DFT results

Q: What does harmonic transition-state theory on RPBE//rev-vdW-DF2 give for the reaction EtCpH* → (EtCp)* + H* on Ni/Si-terminated NiSi(111) precovered with 1.9 (EtCp) per nm² (1.54 nm² cell, EtCpH: 1-ethylcyclopentadiene) (remark: the reactant is unbound in this method, so this means little)?
A: The log10 of the forward rate constant in s⁻¹ at 200 °C is 11.0, the log10 of the forward rate constant in s⁻¹ at 300 °C is 11.5 and the log10 of the forward rate constant in s⁻¹ at 400 °C is 11.9.